First-principles data

crystal; symmetry; system; functional; result; lab value
cubic NbW; Fd-3m; -; DFT (r2SCAN); net spin moment 0.00 Bohr magnetons per atom; -
LaAc3Fe4O12; P4/nbm; -; r²SCAN+U; volume 12.6 Å3/atom; -
hexagonal Gd4Pt5; P-62m; -; DFT (PBE); "crystal density 13.59 g/cc; energy relative to competing phases 100 meV per atom; cohesive energy 5.79 eV per atom; DOS at the Fermi level 0.61 per eV per atom"; -
triclinic Al2Si2O7; P-1; NSP calculation; DFT (r2SCAN); ΔE_f -3.12 eV per atom; Al2Si2O7 (metakaolinite): formation enthalpy = -792.7 kcal/mol (298 K)
tetragonal BaBi2O2F4; I4/mmm; -; HSEsol; calculated band-gap energy 3.96 eV; -
rhombohedral RbLi5Sb2; R-3m; -; DFT (r2SCAN); ΔE_f -0.68 eV per atom; -
tetragonal Mn2C; I4_1/amd; -; DFT (r2SCAN); "crystal density 5.83 g/cc; cohesive energy 4.69 eV per atom; DOS at the Fermi level 0.161 per eV per atom"; -
Li6VCl8; Fm-3m; -; r²SCAN+U; "crystal density 2.31 g/cc; energy relative to competing phases -2 meV per atom"; density = 2.28 g/cm³ (powder)
orthorhombic CsBi2F7; Cmmm; -; DFT (r2SCAN); ΔE_f -2.66 eV per atom; -
Tl2PtS2; Pbam; -; DFT (r2SCAN); "crystal density 9.12 g/cc; energy relative to competing phases 29 meV per atom; cohesive energy 3.62 eV per atom"; -
monoclinic Sc2ZrAs2Se2; P2_1/m; -; DFT (r2SCAN); "crystal density 4.97 g/cc; energy relative to competing phases 50 meV per atom; cohesive energy 5.09 eV per atom; DOS at the Fermi level 0.08 per eV per atom"; -
beta-Cu2P2O7; C2/m; -; DFT (r2SCAN); ΔE_f -1.81 eV per atom; -
Co2Mn2OS3; C2; -; DFT (r2SCAN); "crystal density 4.11 g/cc; cohesive energy 4.42 eV per atom"; -
rhombohedral Cs3Au3Sb2; R-3m; species: O2, start: crystal; DFT (r2SCAN); "energy release (−ΔE) on reactive uptake of O2 4.98 eV per molecule; relative mass taken up as O2 in the first step 1.9 %"; -
γ-InSe; R3m; -; DFT (r2SCAN); net spin moment 0.00 Bohr magnetons per atom; -
double perovskite NaBa2OsO6; -; -; DFT (r2SCAN); "crystal density 6.84 g/cc; cohesive energy 5.24 eV per atom; DOS at the Fermi level 0.384 per eV per atom"; -